compound  case  method  remark  surface formation energy (mean of both faces, relative to the equally strained crystal) [J/m^2]  E − E<sub>bulk</sub>(monoclinic P21/c, unstrained) [meV per cation]  E<sub>bulk</sub>(parent crystal, same strain) − E<sub>bulk</sub>(monoclinic P21/c, unstrained) [meV per cation]  abs. face-to-face vacuum-level offset [eV]
freestanding (010)-oriented HfO<sub>2</sub> thin film 6 cation layers thick, cut from the ferroelectric orthorhombic Pca2_1 phase  polar c axis, -3% in-plane biaxial strain, unpassivated  LDA on r2SCAN+rVV10 geometries  not checked against measurements  2.34  691.2  88.7  0.00